First-principles data

ordered Ag₃In₀.₅Al₀.₅(11-20) surface in R-3, 11.5 Å thick by r2SCAN -> mean distance to the nearest neighbour 2.693 Å, distance between the film's outermost nuclei 10.04 Å, shortest distance between two atoms 2.609 Å